Calculated properties

We ran r²SCAN on NaIn2GaI4 (P2/m) (-0.75% uniaxial strain along [001]) and found that its lowest optical phonon frequency at Γ (imaginary shown as negative) is 23.84 cm-1, its average high-frequency dielectric constant is 5.992 and its orientationally averaged refractive index in the long-wavelength limit is 2.448.
We ran PET-OMAD-S+D3(BJ) (machine-learned potential) on Zn$_2$Hg$_3$Te$_5$ (I$\bar{4}$m2) ([001] axis strained uniaxially by +1.2%) and found that its lowest optical phonon frequency at Γ (imaginary shown as negative) is 11.36 cm-1.